* Bi1 Sb3 Te6 (Cm), neutral bismuth-on-antimony antisite (Bi_Sb) (site 3 of 3), pure-element reservoirs, 30-atom supercell: PBE+D3(BJ) formation energy -0.23 eV
* Al2 C1 O1 (P-6m2), tin substitutional on aluminum (Sn_Al) (next to 3 C and 2 O), 1-in-16 replacement: DFT (PBE) (remark: doubtful) net spin moment of the cell 0.259 μB, largest spin moment on one atom 0.010 μB
* SnSiGe2 (P3m1), In substituting for Si (site 3 of 3), 1 in 9: optB86b-vdW (remark: doubtful: it includes the strain energy of another functional's geometry) substitution energy 0.06 eV
* Co1 Ir2 (Immm): PET-OMat-S (machine-learned potential) volume 13.3 Å³/atom
* Ca1 O6 Sn2 Sr1 (Fm-3m): SevenNet-l3i5 (machine-learned potential) shear modulus (Hill average) 86.73 GPa, Young's modulus (Hill average) 217.3 GPa, highest zone-centre vibration of the computed cell 790.9 cm⁻¹, Poisson's ratio (Hill average) 0.253, longitudinal speed of sound in a polycrystal 6.843 km/s, transverse speed of sound in a polycrystal 3.935 km/s
* Al3 Co4 Fe1 (Im-3m): EAM (force field) shear modulus (Hill average) 53.75 GPa, Young's modulus (Hill average) 144.8 GPa, highest zone-centre vibration of the computed cell 375.8 cm⁻¹, energy of mixing from CoFe and CoAl in the Pm-3m structure -61.47 meV/atom
* O4 Sn3 Zn1 (Pmm2): rVV10 formation energy -1.35 eV/atom
* Mg2SnSiN4 (I-4), neutral Mg vacancy (site 1 of 2), 32-atom cell: HSE06@PBE calculated gap between filled and empty levels 1.694 eV, net spin moment of the cell 2 μB, largest spin moment on one atom 0.176 μB